Relaxed structures from a DFT study of interstitial O in InAl7N8 (Cm)

They can include metastable forms and reference structures, such as a clean host or a free molecule. Learned potentials proposed many of the starting structures, and made any amorphous part.

A periodic cell (Al28In4N32O), relaxed in r2SCAN with forces of up to 0.11 eV/Å left:
65
Lattice="-5.0701 6.3149 5.4776 5.0701 6.3149 -5.4776 -5.1002 6.3149 -5.4806" pbc="T T T"
Al 0.001 11.021 -8.151
N -0.725 9.453 -7.423
Al -2.614 9.457 -7.286
Al -2.508 12.626 -7.297
N -0.589 12.626 -7.287
Al -2.615 15.795 -7.286
N -2.913 6.311 -5.474
In 0.023 9.421 -5.471
N -3.165 9.481 -5.453
In -5.076 12.626 -5.475
N -2.967 12.626 -5.469
N -3.165 15.771 -5.453
N 2.134 9.446 -5.449
Al -5.091 9.487 -5.447
Al -0.03 12.626 -5.436
Al -5.092 15.764 -5.447
N 2.462 6.311 -5.283
Al -2.612 7.934 -4.478
N -5.751 10.934 -4.478
Al -2.53 11.047 -4.533
N -0.655 11.139 -4.489
Al -2.53 14.204 -4.533
N -5.751 14.318 -4.478
N -0.748 7.806 -4.427
N -5.633 8.026 -4.43
Al 2.67 7.969 -4.428
N -5.633 17.226 -4.43
N -3.176 4.71 -2.659
N 1.911 4.736 -2.69
Al -0.015 4.752 -2.724
Al -5.07 7.916 -2.673
N -3.177 7.912 -2.659
Al -0.015 7.87 -2.724
N 1.911 7.886 -2.69
Al -5.111 11.047 -2.729
N -3.171 11.025 -2.731
Al -0.023 11.044 -2.745
Al -5.111 14.204 -2.729
N -3.171 14.226 -2.732
N -0.698 6.311 -1.95
N -0.67 12.626 -2.002
N -5.796 9.484 -1.945
Al -7.693 12.626 -1.905
N -5.842 12.626 -1.946
Al -2.486 3.136 -1.81
N -0.573 3.153 -1.808
Al -2.582 6.311 -1.8
Al -2.486 9.486 -1.809
N -0.573 9.469 -1.808
Al -2.582 12.626 -1.844
O -3.908 12.627 -0.545
N -3.146 6.311 0.041
In -5.048 9.515 0.006
N -2.936 9.491 0.029
Al -5.624 12.627 -0.027
In -0.004 12.626 -0.018
Al -2.525 4.732 0.954
N -5.725 7.797 0.988
Al -2.525 7.89 0.954
Al -7.682 11.003 0.999
N -5.818 11.131 1.05
Al -2.4 10.968 1.05
N -3.2 4.72 2.746
Al -5.093 7.893 2.732
N -3.2 7.903 2.746

A periodic cell (Al56In8N64O), relaxed in r2SCAN:
129
Lattice="-10.1702 -6.3149 -0.003 10.1702 -6.3149 0.003 0.0301 -6.3149 10.9582" pbc="T T T"
N -2.948 -9.463 0.023
Al 0.001 -9.479 0.031
N 1.933 -9.468 0.018
In -5.062 -9.44 0.002
N 2.12 -6.315 0.009
Al 5.066 -6.315 0.04
N 7.021 -6.315 0.033
In -5.062 -3.189 0.002
N -2.948 -3.167 0.022
Al 0.001 -3.15 0.031
N 1.933 -3.162 0.018
N -2.63 -6.315 0.196
Al -2.526 -11.058 0.957
Al 2.497 -11.012 0.987
N -0.641 -10.944 1.014
Al -2.419 -7.979 1.047
Al -7.673 -7.933 0.984
Al 2.556 -7.888 0.956
Al 7.644 -7.887 0.96
N -5.813 -7.807 1.041
N 4.44 -7.791 1.009
N -5.814 -4.822 1.041
N 4.44 -4.839 1.009
Al -2.419 -4.651 1.046
Al 2.557 -4.742 0.956
N -0.641 -1.686 1.014
N -0.56 -8.033 1.05
N -0.559 -4.596 1.05
N -3.167 -11.068 2.763
Al -0.021 -11.032 2.771
N 1.887 -11.032 2.785
N -8.283 -7.912 2.782
Al -5.093 -7.872 2.752
N -3.173 -7.889 2.786
Al 0.039 -7.916 2.789
N 1.944 -7.914 2.778
Al 5.085 -7.878 2.755
N 7.003 -7.876 2.766
Al 10.15 -7.913 2.774
Al -5.093 -4.757 2.751
Al 5.085 -4.752 2.755
N -3.173 -4.74 2.786
Al 0.04 -4.713 2.789
N 1.944 -4.716 2.778
N -0.709 -9.468 3.534
N -5.793 -6.315 3.521
N 4.394 -6.315 3.522
N -0.709 -3.162 3.534
Al -2.491 -12.63 3.654
N -0.574 -12.63 3.669
Al 2.487 -12.63 3.66
Al -7.564 -9.467 3.661
N -5.647 -9.47 3.662
Al -2.597 -9.482 3.674
Al 2.607 -9.477 3.664
N 4.523 -9.475 3.665
Al 7.574 -9.463 3.677
Al -2.488 -6.315 3.663
N -0.562 -6.315 3.669
Al 2.512 -6.315 3.663
In -5.06 -12.63 5.479
N -2.949 -12.63 5.482
Al -0.004 -12.63 5.517
N 1.949 -12.63 5.51
In -10.142 -9.472 5.479
N -8.033 -9.468 5.483
Al -5.089 -9.468 5.512
N -3.141 -9.475 5.513
In 0.028 -9.473 5.482
N 2.137 -9.477 5.486
Al 5.081 -9.476 5.515
N 7.029 -9.47 5.515
In -5.065 -6.315 5.474
N -2.954 -6.315 5.493
Al -0.008 -6.315 5.521
N 1.946 -6.315 5.51
Al -2.515 -14.206 6.433
Al 2.571 -14.209 6.437
Al -2.515 -11.054 6.433
Al 2.571 -11.05 6.437
Al -7.606 -11.044 6.426
Al 7.64 -11.049 6.443
Al -2.531 -7.895 6.44
Al 2.564 -7.901 6.428
N -0.636 -14.098 6.488
N -0.636 -11.162 6.488
N -5.73 -10.929 6.476
N 4.449 -10.939 6.5
N -5.722 -8.005 6.497
N 4.44 -8.015 6.479
N -0.656 -7.782 6.487
N -0.656 -4.848 6.488
N -3.161 -14.229 8.226
Al 0.025 -14.192 8.225
N 1.938 -14.193 8.242
Al 0.025 -11.067 8.225
N 1.938 -11.067 8.242
Al 10.15 -11.053 8.231
N -8.293 -11.041 8.216
Al -5.094 -11.048 8.224
N -3.16 -11.031 8.226
Al 5.095 -11.029 8.245
Al -5.076 -7.916 8.242
Al -0.02 -7.891 8.227
N 1.878 -7.905 8.219
Al 5.076 -7.897 8.227
N 7.012 -11.03 8.258
N -3.158 -7.915 8.255
Al -7.673 -12.63 9.042
N -5.823 -12.63 9.004
N -0.655 -12.63 8.965
N -5.772 -9.482 9.007
N 4.398 -9.463 9.01
N -0.684 -6.315 9.005
Al -2.475 -15.771 9.136
N -0.558 -15.777 9.148
Al 2.508 -15.79 9.127
Al -2.56 -12.63 9.11
Al 2.612 -12.63 9.138
N 4.535 -12.63 9.149
Al 7.591 -12.63 9.141
Al -2.475 -9.489 9.136
N -0.558 -9.482 9.148
Al 2.508 -9.471 9.127
O -3.888 -12.629 10.401
N -7.965 -12.63 10.949
Al -5.593 -12.63 10.918
In 0.017 -12.63 10.944
In -10.116 -12.63 10.953

A periodic cell (Al28In4N32O, charge -1, atomic moments summing to 0.8 μB), relaxed in r2SCAN with forces of up to 0.14 eV/Å left:
65
Lattice="-5.0701 6.3149 5.4776 5.0701 6.3149 -5.4776 -5.1002 6.3149 -5.4806" pbc="T T T"
Al -0.099 11.05 -8.202
N -0.778 9.472 -7.444
Al -2.66 9.472 -7.288
Al -2.543 12.65 -7.289
N -0.641 12.644 -7.293
Al -2.656 15.787 -7.338
N -3.296 15.788 -5.569
N -2.984 6.295 -5.451
N 1.925 6.325 -5.451
Al -0.013 6.363 -5.474
In 0.017 9.473 -5.519
N 2.126 9.472 -5.511
In -5.09 12.645 -5.477
Al -0.013 12.582 -5.474
N -2.985 12.65 -5.451
In -5.09 18.929 -5.477
Al -5.107 9.472 -5.409
N -3.167 9.473 -5.426
N -0.674 7.807 -4.484
Al -2.551 7.885 -4.52
Al 2.542 7.901 -4.547
N -5.752 7.998 -4.457
N -5.752 10.946 -4.457
Al -2.551 11.06 -4.52
N -0.674 11.138 -4.484
N -5.803 14.319 -4.473
Al -2.519 14.255 -4.471
N -5.804 17.256 -4.473
N -3.31 4.826 -2.655
Al -0.013 4.764 -2.724
N 1.897 4.766 -2.695
Al -5.12 7.908 -2.711
N -3.205 7.924 -2.71
Al -0.038 7.881 -2.739
N 1.877 7.876 -2.744
Al -5.12 11.036 -2.711
N -3.205 11.02 -2.71
Al -0.038 11.064 -2.739
N -3.311 14.118 -2.654
Al -5.169 14.208 -2.725
N -0.734 6.322 -1.958
N -5.829 9.472 -1.954
N -0.734 12.622 -1.957
Al -2.504 3.157 -1.926
N -0.493 3.157 -1.756
Al -2.627 6.336 -1.817
Al -2.535 9.472 -1.822
N -0.628 9.472 -1.84
Al -7.613 12.609 -1.812
N -5.712 12.615 -1.815
Al -2.627 12.608 -1.817
N -3.145 6.305 0.026
In -5.12 9.472 0.023
N -2.993 9.472 0.012
Al -0.086 9.472 0.019
Al -2.528 4.729 0.931
N -5.652 7.69 0.983
Al -2.573 7.888 0.961
Al -7.588 11.004 1.005
Al -2.574 11.057 0.961
N -5.651 11.255 0.982
O -7.016 9.472 1.818
N -3.193 4.754 2.734
Al -5.083 7.866 2.754
N -3.173 7.864 2.783

A periodic cell (Al56In8N64O, charge -1, atomic moments summing to 0.8 μB), relaxed in r2SCAN:
129
Lattice="-10.1702 -6.3149 -0.003 10.1702 -6.3149 0.003 0.0301 -6.3149 10.9582" pbc="T T T"
N -2.984 -9.481 0.006
Al -0.042 -9.459 0.049
N 1.928 -9.439 0.026
N -8.048 -6.289 0.019
Al -5.107 -6.314 0.038
N -3.161 -6.316 0.027
In 0.058 -6.343 0.023
Al 5.06 -6.305 0.022
N 7.013 -6.322 0.024
In -5.065 -3.164 -0.001
N -2.957 -3.163 0.005
Al -0.011 -3.161 0.035
In 5.076 -3.161 0.002
N 1.933 -3.132 0.024
Al 2.568 -7.768 0.716
Al -2.546 -11.053 0.96
Al 2.549 -11.025 0.977
N -0.661 -10.947 1.01
N -0.693 -8.021 1.024
Al -7.626 -7.88 0.957
Al -2.542 -7.901 0.963
Al 7.633 -7.899 0.96
N -5.747 -7.778 1.015
N 4.408 -7.78 1
N 4.415 -4.855 1.011
N -5.743 -4.845 1.019
Al -2.514 -4.746 0.953
Al 2.528 -4.738 0.956
N -0.639 -4.632 1.007
N -0.66 -1.694 1.014
O 1.601 -7.064 1.985
N -3.211 -11.085 2.759
N 1.907 -11.059 2.786
Al -0.026 -11.024 2.764
N -8.267 -7.902 2.762
Al -5.093 -7.883 2.757
N -3.192 -7.872 2.767
Al 0.073 -7.879 2.786
Al 5.04 -7.89 2.76
N 6.966 -7.884 2.761
Al 10.158 -7.909 2.762
Al -5.072 -4.775 2.754
N -3.169 -4.761 2.758
Al 5.039 -4.775 2.758
Al 0.009 -4.709 2.759
N 1.912 -4.638 2.789
N -0.761 -9.484 3.499
N -5.795 -6.323 3.524
N 4.312 -6.341 3.504
N -0.721 -3.146 3.522
Al -2.614 -9.481 3.644
Al 2.382 -6.367 3.64
Al 2.487 -12.654 3.658
Al -2.51 -12.634 3.653
N -0.585 -12.632 3.664
Al -7.577 -9.458 3.663
N -5.655 -9.474 3.667
N 4.54 -9.513 3.686
Al 7.567 -9.475 3.655
N 1.702 -8.133 3.746
Al -2.468 -6.318 3.655
N -0.58 -6.274 3.684
Al 2.654 -9.645 3.837
In 0.074 -9.459 5.417
N 1.95 -12.651 5.51
N -2.977 -12.631 5.482
Al -0.013 -12.623 5.517
N -8.037 -9.462 5.492
Al -5.083 -9.477 5.513
N -3.144 -9.474 5.504
Al 5.093 -9.484 5.542
N 7.037 -9.476 5.514
In -5.036 -6.336 5.468
N -2.936 -6.322 5.489
Al 0.024 -6.309 5.521
In 5.065 -6.313 5.452
In 0.021 -3.159 5.473
N 1.956 -6.244 5.595
N 2.177 -9.571 5.661
Al -2.527 -14.202 6.435
Al 2.572 -14.223 6.425
Al -2.515 -11.052 6.424
Al 7.664 -11.057 6.439
Al -2.49 -7.904 6.423
Al 2.559 -7.889 6.436
N -0.648 -14.092 6.493
N -0.642 -11.149 6.479
Al 2.596 -11.116 6.49
Al -7.599 -11.024 6.46
N 4.48 -10.972 6.504
N -5.715 -10.932 6.501
N -5.721 -8.013 6.49
N 4.45 -8.007 6.495
N -0.616 -7.793 6.484
N -0.638 -4.843 6.504
N -3.161 -14.225 8.247
Al 0.008 -14.182 8.236
N 1.932 -14.195 8.219
Al 0.01 -11.072 8.224
N 1.921 -11.063 8.228
Al 10.182 -11.063 8.244
Al -5.063 -11.035 8.236
N -3.151 -11.036 8.243
Al 5.129 -11.035 8.238
Al -5.049 -7.921 8.221
N -3.138 -7.921 8.235
Al 0.025 -7.879 8.228
Al 5.093 -7.909 8.238
N -8.243 -11.051 8.27
N 7.033 -11.032 8.25
N 1.935 -7.865 8.264
N -0.685 -12.627 9.011
Al 2.645 -12.603 9.021
N -5.767 -9.47 9.003
N 4.399 -9.481 8.996
N -0.683 -6.318 8.999
Al -2.472 -15.783 9.139
N -0.554 -15.78 9.148
Al 2.509 -15.78 9.127
Al -7.561 -12.62 9.141
N -5.638 -12.626 9.146
Al -2.566 -12.631 9.138
N 4.571 -12.638 9.112
Al 7.601 -12.636 9.131
Al -2.458 -9.478 9.129
N -0.542 -9.474 9.142
Al 2.505 -9.475 9.127
N 2.199 -12.506 10.754
In 0.042 -6.319 10.955

A periodic cell (Al56In8N64O, charge +1, atomic moments summing to 0.7 μB), relaxed in r2SCAN:
129
Lattice="-10.1702 -6.3149 -0.003 10.1702 -6.3149 0.003 0.0301 -6.3149 10.9582" pbc="T T T"
N -2.947 -9.468 0.021
Al 0.016 -9.494 0.031
N 1.946 -9.475 0.019
In -0.02 -6.315 0.022
N 2.101 -6.315 0.011
Al 5.063 -6.315 0.038
N 7.018 -6.315 0.024
N -2.947 -3.161 0.021
N 1.946 -3.155 0.019
Al 0.016 -3.135 0.031
N -2.765 -6.315 0.535
Al -2.522 -11.074 0.953
Al 2.535 -11.026 0.974
N -0.639 -10.95 1.014
Al -7.636 -7.918 0.971
Al 2.554 -7.89 0.958
Al 7.648 -7.87 0.957
N -5.756 -7.791 1.016
N 4.436 -7.787 1.009
N -5.757 -4.839 1.016
N 4.436 -4.843 1.009
Al 2.554 -4.74 0.957
N -0.64 -1.68 1.014
Al -2.398 -8.086 1.134
N -0.558 -8.049 1.055
N -0.558 -4.58 1.055
Al -2.398 -4.544 1.134
N -3.165 -11.067 2.759
Al -0.004 -11.035 2.767
N 1.907 -11.035 2.769
N -8.263 -7.91 2.766
Al -5.087 -7.873 2.754
N -3.167 -7.902 2.831
Al 0.048 -7.921 2.803
N 1.944 -7.914 2.778
Al 5.085 -7.877 2.754
N 7.006 -7.878 2.762
Al 10.166 -7.91 2.77
Al -5.087 -4.757 2.755
Al 5.085 -4.753 2.753
N -3.167 -4.728 2.831
Al 0.048 -4.709 2.802
N 1.944 -4.716 2.778
N -0.703 -9.476 3.539
N -5.786 -6.315 3.516
N 4.394 -6.315 3.516
N -0.703 -3.154 3.539
Al -2.487 -12.63 3.645
N -0.568 -12.63 3.668
Al 2.493 -12.63 3.658
Al -7.563 -9.466 3.658
N -5.649 -9.467 3.653
Al -2.59 -9.498 3.697
Al 2.607 -9.48 3.661
N 4.522 -9.477 3.656
Al 7.58 -9.447 3.7
Al -2.477 -6.315 3.69
N -0.558 -6.315 3.668
Al 2.513 -6.315 3.661
In 0.028 -15.781 5.492
N -2.952 -12.63 5.473
Al -0.004 -12.63 5.516
N 1.946 -12.63 5.509
N -8.037 -9.463 5.481
Al -5.101 -9.464 5.504
N -3.15 -9.468 5.513
In 0.028 -9.479 5.492
N 2.133 -9.483 5.484
Al 5.069 -9.481 5.507
N 7.021 -9.477 5.516
In -5.066 -6.316 5.474
N -2.957 -6.316 5.506
Al -0.008 -6.315 5.524
N 1.94 -6.315 5.505
In 5.105 -6.315 5.471
Al -2.521 -14.222 6.395
Al 2.564 -14.206 6.44
Al 2.563 -11.054 6.439
Al 7.642 -11.053 6.448
Al -7.616 -11.044 6.417
Al -2.522 -11.037 6.395
Al -2.528 -7.893 6.446
Al 2.554 -7.901 6.42
N -0.647 -14.09 6.501
N -0.648 -11.17 6.501
N -5.743 -10.931 6.46
N 4.442 -10.941 6.497
N -5.729 -8.004 6.495
N 4.427 -8.014 6.463
N -0.652 -7.784 6.491
N -0.653 -4.846 6.491
N -3.186 -14.255 8.18
Al 0.002 -14.193 8.242
N 1.913 -14.183 8.249
Al 5.092 -14.224 8.239
Al 0.002 -11.067 8.243
N 1.913 -11.077 8.248
Al 10.161 -11.058 8.231
N -8.275 -11.048 8.22
Al -5.112 -11.02 8.196
N -3.186 -11.005 8.18
Al 5.092 -11.036 8.238
Al -0.01 -7.887 8.229
N 1.895 -7.897 8.223
Al 5.059 -7.925 8.198
N 7.01 -11.03 8.261
N -3.161 -7.914 8.258
Al -2.606 -12.63 8.874
N -5.746 -12.63 9.024
N -0.745 -12.63 9.023
N -5.778 -9.473 9.001
N 4.392 -9.472 9.003
N -0.678 -6.315 9.006
Al -2.474 -15.78 9.133
Al 2.503 -15.784 9.124
Al -7.633 -12.63 9.052
Al 2.608 -12.63 9.141
N 4.529 -12.63 9.149
Al 7.598 -12.63 9.136
Al -2.474 -9.479 9.133
Al 2.503 -9.477 9.124
N -0.559 -15.781 9.153
N -0.559 -9.479 9.153
O -3.64 -12.627 10.44
In -10.097 -12.63 10.949
N -7.952 -12.63 10.942
Al -5.484 -12.63 10.894
In -5.033 -15.777 10.95
In -5.033 -9.483 10.951

A periodic cell (Al28In4N32O, charge +1, atomic moments summing to 0.7 μB), relaxed in r2SCAN with forces of up to 0.10 eV/Å left:
65
Lattice="-5.0701 6.3149 5.4776 5.0701 6.3149 -5.4776 -5.1002 6.3149 -5.4806" pbc="T T T"
Al -0.014 11.092 -8.208
N -0.716 9.527 -7.448
Al -2.607 9.533 -7.312
Al -2.536 12.672 -7.339
N -0.611 12.679 -7.312
Al -2.596 15.801 -7.267
In -5.059 6.375 -5.503
N -2.952 6.364 -5.49
Al -0.024 6.355 -5.456
N 1.925 6.362 -5.466
N 2.122 9.449 -5.484
N -3.189 9.516 -5.493
In 0.009 9.515 -5.493
N -2.94 12.67 -5.478
Al -5.07 15.863 -5.455
Al -0.397 12.604 -5.424
N -3.143 15.835 -5.443
Al -2.53 7.967 -4.589
N -0.657 7.826 -4.484
Al 2.557 7.892 -4.537
N -5.745 8.045 -4.478
N -5.746 10.989 -4.475
Al -2.619 11.055 -4.511
Al -2.566 14.271 -4.506
N -5.651 14.397 -4.46
N -5.722 17.32 -4.476
N -0.773 11.107 -4.413
Al 0.025 4.78 -2.761
Al 0.024 7.942 -2.753
N -3.167 8.003 -2.792
N -3.154 4.797 -2.71
N 1.927 4.794 -2.742
N 1.924 7.927 -2.728
Al -5.09 7.96 -2.741
Al -5.092 11.085 -2.713
N -3.2 11.091 -2.707
Al -0.029 11.093 -2.71
Al -5.059 14.277 -2.705
N -3.163 14.284 -2.703
Al -2.474 6.432 -2.081
N -0.629 6.359 -2.011
N -5.787 9.513 -1.968
N -0.697 12.673 -1.973
Al -2.469 3.206 -1.832
N -0.557 3.206 -1.837
Al -2.483 9.543 -1.846
N -0.566 9.5 -1.806
Al -7.567 12.669 -1.841
N -5.657 12.682 -1.831
Al -2.59 12.682 -1.832
O -2.751 6.857 -0.268
Al -0.02 3.188 0.013
In 0.01 6.369 -0.023
In -5.042 9.497 -0.019
N -2.935 9.596 -0.013
N -3.588 5.876 0.279
Al -7.587 11.094 0.924
Al -2.5 11.147 0.934
N -5.756 7.836 1.009
Al -2.382 8.177 1.01
N -5.717 11.192 0.988
Al -2.49 4.541 1.096
Al -5.075 7.915 2.735
N -3.141 7.92 2.712
N -3.171 4.756 2.824

A periodic cell (Al28In4N32O, charge +2), relaxed in HSE06 with forces of up to 0.26 eV/Å left:
65
Lattice="-5.0701 6.3149 5.4776 5.0701 6.3149 -5.4776 -5.1002 6.3149 -5.4806" pbc="T T T"
Al 0.005 11.028 -8.147
N -0.732 9.461 -7.428
Al -2.619 9.432 -7.271
Al -2.503 12.626 -7.275
N -0.592 12.626 -7.289
Al -2.619 15.819 -7.273
In 0.018 9.445 -5.48
Al -5.1 9.495 -5.463
N -3.174 9.465 -5.456
N 2.124 9.451 -5.458
In -5.086 12.626 -5.484
N -2.98 12.626 -5.463
Al -5.1 15.757 -5.463
N -3.175 15.786 -5.458
Al -0.033 12.626 -5.439
N 2.252 6.312 -4.945
Al -2.538 11.025 -4.584
Al -2.539 14.227 -4.584
Al -2.595 7.951 -4.467
N -5.764 10.936 -4.486
N -0.667 11.144 -4.482
N -5.764 14.316 -4.485
N -0.714 7.811 -4.447
N -5.64 8.008 -4.448
N -5.639 17.244 -4.449
Al 2.695 8.113 -4.33
N -3.193 11.008 -2.773
N -3.194 14.243 -2.773
N -3.175 4.706 -2.668
N 1.901 4.73 -2.656
Al -0.028 4.753 -2.717
Al -5.065 7.908 -2.669
N -3.175 7.916 -2.669
Al -0.029 7.87 -2.717
N 1.901 7.891 -2.657
Al -5.127 11.025 -2.748
Al -0.021 11.038 -2.745
Al -5.127 14.226 -2.747
Al -2.529 12.626 -2.206
N -0.703 6.312 -1.952
N -5.802 9.475 -1.95
Al -7.663 12.625 -1.936
N -5.762 12.626 -1.895
N -0.703 12.626 -1.945
Al -2.484 3.14 -1.816
N -0.578 3.15 -1.815
Al -2.587 6.311 -1.809
Al -2.484 9.48 -1.814
N -0.578 9.473 -1.816
O -3.588 12.623 -0.458
N -3.157 6.311 0.025
In -5.051 9.492 -0.003
N -2.946 9.487 0.021
In -10.104 12.625 -0.009
N -7.935 12.625 -0.006
Al -5.792 12.626 -0.016
Al -2.536 4.753 0.934
Al -2.536 7.869 0.935
N -5.738 7.793 0.996
Al -7.665 10.984 1.012
N -5.785 11.127 1.032
Al -2.374 10.825 1.149
N -3.194 4.733 2.739
Al -5.091 7.9 2.733
N -3.195 7.889 2.74

A periodic cell (Al28In4N32O, charge +2, net moment 2 μB), relaxed in HSE06 with forces of up to 0.21 eV/Å left:
65
Lattice="-5.0701 6.3149 5.4776 5.0701 6.3149 -5.4776 -5.1002 6.3149 -5.4806" pbc="T T T"
Al 0.011 11.03 -8.144
N -0.737 9.464 -7.43
Al -2.624 9.43 -7.259
Al -2.501 12.626 -7.283
N -0.591 12.626 -7.29
Al -2.623 15.822 -7.26
In 0.016 9.446 -5.483
Al -5.095 9.495 -5.465
N 2.12 9.453 -5.455
In -5.085 12.626 -5.486
N -2.981 12.627 -5.469
Al -5.096 15.757 -5.465
N -3.173 15.792 -5.451
N -3.172 9.459 -5.449
Al -0.038 12.626 -5.44
N 2.26 6.312 -4.985
Al -2.54 11.028 -4.58
Al -2.54 14.225 -4.58
N -0.713 7.809 -4.451
Al -2.596 7.945 -4.464
N -5.766 10.934 -4.488
N -0.667 11.143 -4.483
N -5.767 14.318 -4.488
N -5.641 8.012 -4.444
N -5.641 17.24 -4.444
Al 2.715 8.167 -4.294
N -3.196 11.006 -2.773
N -3.198 14.244 -2.773
N -3.17 4.705 -2.666
N 1.906 4.723 -2.656
Al -0.024 4.751 -2.722
Al -5.058 7.906 -2.667
N -3.17 7.918 -2.667
Al -0.024 7.872 -2.722
N 1.906 7.899 -2.657
Al -5.131 11.025 -2.748
Al -0.023 11.04 -2.744
Al -5.132 14.227 -2.748
Al -2.541 12.625 -2.183
N -0.696 6.311 -1.957
N -5.807 9.473 -1.953
Al -7.666 12.627 -1.938
N -5.775 12.626 -1.907
N -0.707 12.626 -1.948
Al -2.485 3.137 -1.816
N -0.578 3.149 -1.816
Al -2.581 6.311 -1.813
Al -2.485 9.483 -1.814
N -0.579 9.474 -1.816
O -3.575 12.625 -0.495
N -3.16 6.31 0.019
In -5.055 9.49 -0.005
N -2.951 9.484 0.025
In -10.123 12.625 -0.004
N -7.944 12.624 -0.007
Al -5.784 12.626 -0.025
Al -2.537 4.762 0.934
Al -2.538 7.86 0.934
N -5.737 7.793 0.994
Al -7.666 10.989 1.015
N -5.783 11.128 1.026
Al -2.356 10.771 1.184
N -3.195 4.731 2.739
Al -5.095 7.897 2.733
N -3.196 7.893 2.739

A periodic cell (Al28In4N32O, charge +1, net moment 1 μB), relaxed in HSE06 with forces of up to 0.63 eV/Å left:
65
Lattice="-5.0701 6.3149 5.4776 5.0701 6.3149 -5.4776 -5.1002 6.3149 -5.4806" pbc="T T T"
Al 0.011 11.026 -8.156
N -0.73 9.463 -7.425
Al -2.62 9.432 -7.269
Al -2.503 12.626 -7.287
N -0.586 12.626 -7.289
Al -2.62 15.82 -7.269
In -5.089 6.31 -5.471
In 0.015 9.446 -5.476
N 2.12 9.449 -5.458
Al -5.092 9.49 -5.457
N -3.163 9.46 -5.452
In -5.079 12.625 -5.483
N -2.974 12.626 -5.469
Al -5.092 15.763 -5.458
N -3.163 15.792 -5.452
Al -0.034 12.625 -5.437
N 2.315 6.31 -4.952
Al -2.54 11.029 -4.567
Al -2.54 14.223 -4.567
N -0.703 7.79 -4.46
Al -2.586 7.909 -4.492
N -5.771 10.936 -4.494
N -0.666 11.146 -4.48
N -5.771 14.316 -4.495
N -5.641 8.03 -4.436
N -5.642 17.222 -4.436
Al 2.685 8.081 -4.341
Al -5.133 11.02 -2.757
N -3.204 11 -2.776
Al -5.133 14.232 -2.757
N -3.204 14.252 -2.777
N -3.165 4.711 -2.675
Al -0.019 4.748 -2.726
Al -5.058 7.911 -2.678
N -3.164 7.911 -2.676
Al -0.019 7.873 -2.726
Al -0.038 11.053 -2.733
N 1.905 4.718 -2.647
N 1.905 7.904 -2.647
Al -2.625 12.626 -2.088
N -0.693 6.31 -1.957
N -5.8 9.474 -1.947
Al -7.656 12.626 -1.893
N -5.771 12.626 -1.922
N -0.757 12.626 -1.94
Al -2.488 3.143 -1.82
N -0.579 3.149 -1.816
Al -2.579 6.311 -1.814
Al -2.488 9.479 -1.819
N -0.579 9.472 -1.816
O -3.662 12.631 -0.51
Al -5.515 12.626 -0.051
N -3.156 6.31 0.022
In -5.055 9.491 0.001
N -2.95 9.487 0.02
N -8.013 12.626 -0.008
Al -2.544 4.748 0.942
Al -2.544 7.873 0.941
N -5.736 7.791 0.998
Al -7.657 11.027 0.986
N -5.773 11.146 1.017
Al -2.386 10.855 1.136
N -3.203 4.741 2.749
Al -5.108 7.884 2.745
N -3.203 7.881 2.748

A periodic cell (Al28In4N32O), relaxed in HSE06 with forces of up to 0.53 eV/Å left:
65
Lattice="-5.0701 6.3149 5.4776 5.0701 6.3149 -5.4776 -5.1002 6.3149 -5.4806" pbc="T T T"
Al 0 11.018 -8.151
N -0.726 9.452 -7.418
Al -2.618 9.456 -7.285
Al -2.505 12.626 -7.297
N -0.585 12.626 -7.285
Al -2.618 15.796 -7.284
N -2.927 6.311 -5.477
In 0.022 9.427 -5.473
N 2.128 9.442 -5.452
In -5.068 12.625 -5.475
N -2.965 12.626 -5.47
Al -5.09 9.488 -5.448
N -3.162 9.483 -5.448
Al -0.023 12.626 -5.435
Al -5.09 15.764 -5.448
N -3.161 15.769 -5.448
N 2.452 6.311 -5.278
Al -2.611 7.928 -4.482
N -5.75 10.936 -4.481
Al -2.531 11.051 -4.527
N -0.654 11.138 -4.493
Al -2.531 14.201 -4.526
N -5.75 14.315 -4.481
N -0.743 7.81 -4.429
N -5.629 8.023 -4.433
Al 2.674 7.971 -4.426
N -5.629 17.229 -4.433
N -3.175 4.709 -2.661
N 1.912 4.736 -2.689
Al -0.016 4.751 -2.72
Al -5.069 7.918 -2.674
N -3.174 7.913 -2.662
Al -0.016 7.871 -2.721
N 1.912 7.886 -2.689
Al -5.117 11.047 -2.729
N -3.177 11.028 -2.728
Al -0.026 11.048 -2.746
Al -5.117 14.204 -2.729
N -3.176 14.224 -2.728
N -0.667 12.626 -1.993
N -0.693 6.311 -1.945
N -5.796 9.484 -1.941
Al -7.699 12.626 -1.906
N -5.846 12.626 -1.942
Al -2.487 3.134 -1.812
N -0.575 3.151 -1.809
Al -2.581 6.311 -1.808
Al -2.487 9.488 -1.812
N -0.574 9.47 -1.809
Al -2.582 12.626 -1.843
O -3.904 12.626 -0.538
N -3.138 6.311 0.036
In -5.047 9.51 0.004
N -2.941 9.495 0.025
Al -5.624 12.625 -0.024
In 0.002 12.626 -0.02
Al -2.527 4.728 0.952
N -5.724 7.799 0.984
Al -2.527 7.894 0.952
Al -7.681 11.009 0.996
N -5.813 11.126 1.049
Al -2.397 10.965 1.052
N -3.201 4.718 2.742
Al -5.096 7.889 2.732
N -3.201 7.903 2.742
